First-principles data

hybrid DFT (HSE06) predicts that (NH₄)₂NaFeF₆ (Fm3̄m, #225) has a theoretical bandgap of 5.2 eV.